Computed values

Rh3Ag2Sb in P-3m1 / rMS-RPBEl / density of states within about 0.2 eV of the Fermi level 0.892 states/eV per atom